amorphous HfO2 with 6.7 OH per nm², reaction OH* + ethanedithiol → C2H5S2* + H2O (ethanedithiol = 1,2-ethanedithiol), 1.19 nm² cell, gas at 10 Pa by transition-state theory on rev-vdW-DF2//r2SCAN+rVV10 (remark: this method missed its lab check on sticking probabilities; a lower path may exist; one patch of a glass that a learned potential made; the product isn't quite the equation's) -> log10 of the net turnover frequency in s⁻¹ at 150 °C, neglecting competing reactions 3.6, log10 of the net turnover frequency in s⁻¹ at 250 °C, neglecting competing reactions 3.2, log10 of the net turnover frequency in s⁻¹ at 350 °C, neglecting competing reactions 2.7, log10 of the net turnover frequency in s⁻¹ at 450 °C, neglecting competing reactions 2.3